Computed values

With RPBE//r2SCAN+rVV10, we obtain for a neutral Zn atom on In's site in clean β2(2×4) reconstruction of InAs(001) (surface supercell of 2.96 nm²) (remark: r2SCAN+rVV10 missed its lab check; a carrier lies partly on the slab's underside; may include the trapping of the dopant's carrier) a segregation energy from the sixth atomic layer to the second atomic layer (a fourfold site), negative if favourable of 0.27 eV, a ΔE_seg(6→2, 3-fold site), negative = favourable of -0.08 eV and an E_seg, 6th → 4th layer (negative if favorable) of -0.02 eV.